Calculated properties

Crystal  Case  Functional  Remark  Result
S-doped SiGe (F-43m, 3.7×10²⁰ cm⁻³, 1.56% of Ge sites substituted)  long-range-ordered alloy, periodic impurities in the neutral charge state, lattice vectors from r2SCAN before doping, defect point group -43m, SOC off  HSE06 on r²SCAN geometries  not checked against measurements; another form is close in energy, and other methods may prefer it; its carriers are neither clearly free nor bound  doped-to-undoped conduction band velocity ratio at the filling level for one electron per dopant, corrected for supercell band folding 0.95; Bloch character of the unfolded conduction band at the filling level for one electron per dopant atom 75 %; sulfur admixture in the conduction band at the level reached if each dopant gave one electron 2.5 %; conduction-band character from the original atom on the dopant site before substitution, at the one-electron-per-dopant Fermi level 0.8 %
ZnTe (F-43m) with As on 3.12% of the Te sites (5.6×10²⁰ cm⁻³)  periodic array of neutral dopants, at the undoped r2SCAN+rVV10 lattice, no spin-orbit coupling  TASK on r²SCAN geometries  not checked against measurements  Fermi-surface band velocity as a fraction of the undoped band's, corrected for folding by the dopant superlattice 0.98; unfolded spectral weight at the Fermi level 93 %; arsenic admixture in the band at the Fermi energy 5.2 %; contribution of the replaced host atom to the band at the Fermi surface before doping 2.6 %
Si-doped MgZnO$_{2}$ (Pmc2₁), 6.25% Si_Mg, 1.3×10²¹ cm⁻³  ordered-alloy model without spin-orbit coupling, periodic arrangement of neutral dopant atoms, undoped bulk r2SCAN cell dimensions  HSE06 on r²SCAN geometries  not checked against measurements  Fermi-surface band velocity as a fraction of the undoped band's, corrected for folding by the dopant superlattice 1.03; unfolded spectral weight at the Fermi level 89 %; silicon admixture in the band at the Fermi energy 1.5 %; contribution of the replaced host atom to the band at the Fermi surface before doping 0.6 %
HfS$_{2}$ (P-3m1) with 4.17% of the Hf sites occupied by V (6.2×10²⁰ cm⁻³)  bulk layered host at its undoped r2SCAN+rVV10 lattice constants, regularly spaced neutral dopants, without spin-orbit effects  LAK on r²SCAN+rVV10 geometries  not checked against measurements  doped-to-undoped conduction band velocity ratio at the filling level for one electron per dopant, corrected for supercell band folding 0.94; Bloch character of the unfolded conduction band at the filling level for one electron per dopant atom 72 %; vanadium admixture in the conduction band at the level reached if each dopant gave one electron 13 %; conduction-band character from the original atom on the dopant site before substitution, at the one-electron-per-dopant Fermi level 3.4 %
ZnO (P63mc) with Ge on 2.78% of the Zn sites (1.2×10²¹ cm⁻³)  periodic array of neutral dopants, at the undoped r2SCAN lattice, site symmetry 3m, no spin-orbit coupling  r2SCAN  not checked against measurements; another form is close in energy, and other methods may prefer it  Fermi-surface band velocity as a fraction of the undoped band's, corrected for folding by the dopant superlattice 0.99; unfolded spectral weight at the Fermi level 90 %; germanium admixture in the band at the Fermi energy 4.1 %; contribution of the replaced host atom to the band at the Fermi surface before doping 1.2 %
ZnSe (F-43m) with Br on 3.12% of the Se sites (6.9×10²⁰ cm⁻³)  periodic array of neutral dopants, at the undoped r2SCAN lattice, no spin-orbit coupling  LAK on r²SCAN geometries  not checked against measurements  Fermi-surface band velocity as a fraction of the undoped band's, corrected for folding by the dopant superlattice 0.98; unfolded spectral weight at the Fermi level 95 %; bromine admixture in the band at the Fermi energy 2.3 %; contribution of the replaced host atom to the band at the Fermi surface before doping 1.7 %
Sb-doped GaAs (F-43m, 6.9×10²⁰ cm⁻³, 3.12% of As sites substituted)  periodic dopants in the neutral charge state, lattice vectors of the r2SCAN-relaxed undoped host, spin-orbit effects omitted  HSE06 on r²SCAN geometries  not checked against measurements  doped-to-undoped conduction band velocity ratio at the filling level for one electron per dopant, corrected for supercell band folding 1; Bloch character of the unfolded conduction band at the filling level for one electron per dopant atom 98 %; antimony admixture in the conduction band at the level reached if each dopant gave one electron 1.0 %; conduction-band character from the original atom on the dopant site before substitution, at the one-electron-per-dopant Fermi level 1.3 %
GaSb (F-43m) with 6.25% of the Ga atoms replaced by Be (1.1×10²¹ cm⁻³)  without spin-orbit coupling, r2SCAN+rVV10 cell size and shape kept as before doping, periodically spaced neutral dopants  r2SCAN  not checked against measurements  Fermi-surface band velocity as a fraction of the undoped band's, corrected for folding by the dopant superlattice 0.99; unfolded spectral weight at the Fermi level 99 %; beryllium admixture in the band at the Fermi energy 1.2 %; contribution of the replaced host atom to the band at the Fermi surface before doping 1.5 %